Simulation summary

| Crystal | Symmetry | Functional | Remark | Formation energy per atom [eV atom⁻¹] | experimental value |
|---|---|---|---|---|---|
| HfTa₂Ge₂Si₄ | C222 | OFR2 | - | -0.4 | - |
| CaSeO₄ | I4̄ | DFT-LDA | - | -1.7 | CaSeO4 (phase not stated): formation enthalpy -1112.1 kJ/mol, or -1.9211 eV/atom (powder, 298 K, solution calorimetry) |
| RbLiMg₃O₄ | Cm | SevenNet-l3i5+D3(BJ) (machine-learned potential) | - | -2.3 | - |
| MgTaIrZn | F4̄3m | r²SCAN+rVV10 | - | -0.4 | - |
| ordered TiSi₀.₂₅Ge₀.₇₅ | Cm | PET-MAD-S 1.6 (machine-learned potential) | - | -0.7 | - |
| ordered Hf₂In₀.₅Al₀.₅ | P6̄m2 | r²SCAN+SOC | - | -0.2 | - |
| LiGaS2 | I-42d | DFT-LDA | - | -1.1 | - |
| SrMgCdN₂ | I4mm | DFT (PBEsol) | - | -0.2 | - |
| ordered In₀.₆Ga₀.₄P₀.₄Sb₀.₆ | R3m | HSE06 hybrid DFT | - | -0.2 | - |
| BaPtH₄ | Immm | HSE06 hybrid DFT | doubtful: it includes the strain energy of another functional's geometry | -0.7 | - |
| ordered Mg₀.₅Hg₀.₂₅Zn₀.₂₅S | P4̄m2 | PET-MAD-S 1.6 (machine-learned potential) | - | -1.1 | - |
| Ni3Sn-type Sc₃In | - | PET-OMat-S (machine-learned potential) | - | -0.3 | - |
| CaBiBS₄ | C2/m | PET-OMAD-S (machine-learned potential) | - | -0.9 | - |
| MgSnPAs | Cc | r2SCAN meta-GGA | - | -0.4 | - |
| VFe₄AlSn₂ | R3̄m | DFT (PBEsol) | - | -0.1 | - |
| ZrTiGe | P6̄2m | HSE06 hybrid DFT | doubtful: it includes the strain energy of another functional's geometry | -0.9 | - |
| Cu₂ZnPbSe₄ | I4̄2m | DFT-LDA | doubtful: it includes the strain energy of another functional's geometry | -0.3 | - |
| CsLi₂Cl₂I | P2₁/m | HSE06 hybrid DFT | - | -1.8 | - |
| HgPb3Sn2Te6 | C2/m | DFT (PBEsol) | - | -0.3 | - |
| ZrMoN2 | P-6m2 | PET-OMAD-S (machine-learned potential) | - | -1.1 | - |
| Au₇Si | Fm3̄m | vdW-DF-cx | - | 0.1 | - |
| InGa₅Sb₅As | P3m1 | PET-OMat-S+D3(BJ) (machine-learned potential) | - | -0.1 | - |
| ordered Hf₀.₅Zr₀.₅SnSe₄ | I4̄m2 | HSE06 hybrid DFT | - | -0.8 | - |
| ordered Ni₂Ge₀.₅Si₀.₅ | P4/mmm | r2SCAN meta-GGA | - | -0.3 | - |